Calculated properties

RPBE//r2SCAN+rVV10 gives the reaction O-H* + O-GeCl3* → (O)2GeCl2* + HCl (later ligand exchange; following O-H* + GeCl4 → O-GeCl3* + HCl; the grafted Ge is bonded to one O of the surface) on amorphous SiO2 with 4.1 OH per nm² (1.45 nm² cell) (remark: r2SCAN+rVV10 missed its lab check on barriers; a higher saddle may lie on the way; one patch of a glass that a learned potential made) an activation barrier of 0.99 eV and a reverse barrier (from the adsorbed products) of 0.74 eV.
r2SCAN+rVV10 predicts that the reaction PH2C(CH3)3(g) → PH2* + C(CH3)3* (dissociative adsorption; PH2 goes to the Ge rest atom and C(CH3)3 to the Ge adatom) at an adatom and the nearest rest atom (bare Ge and bare Ge) on adatom-reconstructed clean Ge(111)-2×2 (1.66 nm² surface cell) (remark: this method missed its lab check on barriers) has an activation barrier (from the adsorbed state) of 1.47 eV, a transition-state energy (relative to the separated reactants) of 0.65 eV and an overall barrier (largest rise from any state to a later one) of 1.47 eV.
rev-vdW-DF2//r2SCAN+rVV10 gives the reaction O-H* + InMe3 → O-InMe2* + CH4 (first ligand exchange) on β-Si3N4(0001) (OH: 6.0/nm², NH: 6.0/nm²) (1.50 nm² supercell) (remark: r2SCAN+rVV10 missed its lab check on barriers) an activation barrier (from the adsorbed state) of 0.52 eV, a transition-state energy (relative to the separated reactants) of -0.15 eV, a reverse barrier (from the adsorbed products) of 1.52 eV and an overall barrier (largest rise from any state to a later one, desorption included) of 0.52 eV.
r2SCAN+rVV10 gives the reaction O-H* + O-ZnEt* → (O)2Zn* + C2H6 (later ligand exchange; following O-H* + ZnEt2 → O-ZnEt* + C2H6; the grafted Zn is bonded to two O and one OH of the surface) on (001) surface of monoclinic HfO2, hydroxylated with 7.6 bridging OH per nm² (1.06 nm² supercell) (remark: this method missed its lab check on barriers) an activation barrier of 1.71 eV.
RPBE//r2SCAN+rVV10 predicts that the reaction SiCl2(g) + H* → SiHCl2* (insertion in a surface bond) at a surface Si atom on 3C-SiC(001)-2×1:H (1.52 nm² surface cell) (remark: not checked against measurements) has an activation barrier (from the adsorbed state) of 0.68 eV, a transition-state energy (relative to the separated reactants) of 0.88 eV, a reverse barrier of 1.65 eV and an overall barrier (largest rise from any state to a later one) of 0.88 eV.
rev-vdW-DF2//r2SCAN+rVV10 gives the etch step Br2(g) → Br (on a further Si) + Br (on a further Si), with the surface's Si-Si parted (the first reaction of Br2 near the Si-Si back bond of (*Si)SiF3; once the site has reacted with 2 F2) on Si(100)-(2×1), with one F on each dimer atom (1.18 nm² cell) (remark: r2SCAN+rVV10 missed its lab check on barriers; another bond may react more easily) an activation barrier (from the adsorbed state) of 0.42 eV, a transition-state energy (relative to the separated reactants) of 0.18 eV, a reverse barrier of 2.70 eV and an overall barrier (largest rise from any state to a later one) of 0.42 eV.
rev-vdW-DF2//r2SCAN+rVV10 gives the ligand transfer F* + HCOOH → HCOO* + HF, which hands HCOO to a top Al atom (originally bonded to 2 O and 2 F) on amorphous Al2O3 (7.2 F nm⁻²) (1.11 nm² surface cell) (remark: r2SCAN+rVV10 missed its lab check on barriers; no saddle was found; one patch of a glass that a learned potential made; the barrier may be largely the molecule's release from another site; the ligand ends on another atom; the surface is metastable, as it has a lower form) an activation barrier (from the adsorbed state) of 1.06 eV.